[r2SCAN meta-GGA] non-crystalline In–Ga–Zn oxide with [In]:[Ga]:[Zn] = 1:4:1, O atom (bonded to 1 In and 2 Ga; 3.05 Å from the defect) at interstitial H (charge -1; as H on metal; nearest metals In at 1.8 Å, In at 3.0 Å, Ga at 3.1 Å, Ga at 3.2 Å and Ga at 3.2 Å) (remark: such values missed their lab check; a learned potential made the glass; usually not the lowest form at this charge; includes a lasting rearrangement of the glass): quadrupole coupling C_Q of ¹⁷O = 3.93 MHz, field-gradient asymmetry η = 0.53
[LAK on r2SCAN geometries] non-crystalline In–Ga–Zn oxide with [In]:[Ga]:[Zn] = 2:1:3, O atom (bonded to 1 In, 1 Ga and 2 Zn; 3.02 Å from the defect) at an O vacancy (charge +2; the missing O was bonded to 2 In and 1 Zn; nearest metals In at 2.3 Å, In at 2.5 Å, Zn at 2.8 Å, Ga at 2.9 Å and Ga at 3.0 Å) (remark: such values missed their lab check; a learned potential made the glass): quadrupole coupling C_Q of ¹⁷O = 1.69 MHz